ordered InSe0.5S0.5 (R3m, no. 160), freestanding sheet, 2 ML
functional: r²SCAN+D4
electron affinity (EA): 4.38 eV

AlGa5Se3S3, freestanding sheet
functional: PBE
remark: doubtful
IP: 6.23 eV

β-stannous fluoride(001) surface (P2_12_12_1, no. 19), t_film = 16.5 Å
functional: PBEsol
remark: doubtful: the cells may differ in a second way, such as a distortion that only some of them made, so their differences needn't come from the stated change
surface energy γ: 0.19 J/m^2

GeCSi6O16 (P-4, no. 81)
functional: revPBE
remark: doubtful: it includes the strain energy of another functional's geometry
ΔEf: -2.17 eV/atom

ZrSi2 (Cmcm), neutral B interstitial, 30-atom cell
functional: r²SCAN+D3(BJ)-ATM
mean density of states in a window of roughly ±0.4 eV centred on EF: 0.350 states/eV per atom

FeCo, (110) film, about 10 Å thick
functional: WC
net magnetization: 2.22 μB per atom

TiNbN2(11-20) surface (P-6m2, no. 187), t_film = 8.7 Å
functional: r2SCAN
remark: doubtful: it includes the strain energy of another functional's geometry
surface energy γ: 2.83 J/m^2

ScZnAlO4 (R3m, no. 160), neutral Al vacancy (V(Al)), 28 atoms per supercell, pure elements as reference
functional: PET-OMat-S (machine-learned potential)
energy of formation: 11.17 eV